First-principles data

Task: estimate the GGA-PBEsol result for ZnGa₂ZrN₄ in I4̄, tetragonal.
Answer: elastic constant C33 200.5 GPa, elastic constant C44 88.81 GPa, Poisson's ratio (Hill average) 0.336, longitudinal speed of sound in a polycrystal 6.531 km/s, transverse speed of sound in a polycrystal 3.248 km/s and elastic Debye temperature 469.0 K

Q: What does GGA-PBEsol give for CaNiGeSi₂ in I4mm, tetragonal?
A: The elastic constant C33 is 176.8 GPa, the elastic constant C44 is 59.43 GPa, the Drude plasma energy (mean over directions) is 4.573 eV, the Drude plasma energy (in the basal plane) is 4.952 eV, the Drude plasma energy (along c) is 3.700 eV and the resistivity times mean free path, ρλ (mean over directions) is 16.63 10⁻¹⁶ Ω m².

Task: estimate the GGA-PBEsol result for Y₂Ag₃ in I4/mmm, tetragonal.
Answer: elastic constant C33 110.2 GPa, elastic constant C44 38.52 GPa, Drude plasma energy (mean over directions) 4.217 eV, Drude plasma energy (in the basal plane) 4.364 eV, Drude plasma energy (along c) 3.905 eV and resistivity times mean free path, ρλ (mean over directions) 13.60 10⁻¹⁶ Ω m²

Task: estimate the GGA-PBEsol result for HfWNbC₃ in I4mm, tetragonal.
Answer: elastic constant C33 695.6 GPa, elastic constant C44 166.8 GPa, Drude plasma energy (mean over directions) 6.454 eV, Drude plasma energy (in the basal plane) 6.546 eV, Drude plasma energy (along c) 6.264 eV and resistivity times mean free path, ρλ (mean over directions) 8.011 10⁻¹⁶ Ω m²

Q: What does BEEF-vdW give for CaCdBi in I4/mmm?
A: The elastic constant C33 is 61.18 GPa, the elastic constant C44 is 2.44 GPa and the Poisson's ratio (Hill average) is 0.369.

Task: estimate the GGA-PBEsol result for CaPtN in P4₂/mmc, tetragonal.
Answer: elastic constant C33 119.3 GPa, elastic constant C44 34.25 GPa, Drude plasma energy (mean over directions) 4.856 eV, Drude plasma energy (in the basal plane) 5.903 eV, resistivity times mean free path, ρλ (mean over directions) 14.63 10⁻¹⁶ Ω m² and resistivity times mean free path, ρλ (in the basal plane) 9.964 10⁻¹⁶ Ω m²

Task: estimate the HSE result for Y₃PdZn₂ in P3̄m1, trigonal.
Answer: elastic constant C33 121.4 GPa, elastic constant C44 32.32 GPa, Poisson's ratio (Hill average) 0.291, longitudinal speed of sound in a polycrystal 4.329 km/s, transverse speed of sound in a polycrystal 2.350 km/s and elastic Debye temperature 276.4 K

Task: estimate the HSE result for Zr2CuAs4 in P-4m2.
Answer: elastic constant C33 135.7 GPa, elastic constant C44 66.31 GPa, Poisson's ratio (Hill average) 0.261, longitudinal speed of sound in a polycrystal 5.314 km/s, transverse speed of sound in a polycrystal 3.021 km/s and elastic Debye temperature 378.5 K